Simulation summary

* PdNi3Si4 (palladium nickel silicide) (space group Pm), +3% biaxial strain parallel to (001): PBEsol density of states within about 0.2 eV of the Fermi level 0.259 states/eV per atom, energy relative to the unstrained cell 18.95 meV/atom, mean in-plane stress, positive in tension 7.453 GPa
* KGaSSe, sheet: WC density of states within about 0.2 eV of the Fermi level 1.401 states/eV per atom
* AgAu2Sn (space group Pmm2): r2SCAN+rVV10 density of states within about 0.2 eV of the Fermi level 0.276 states/eV per atom
* CaMnFeP2 (calcium manganese iron phosphide) (space group I-4m2): PBEsol density of states within about 0.2 eV of the Fermi level 0.850 states/eV per atom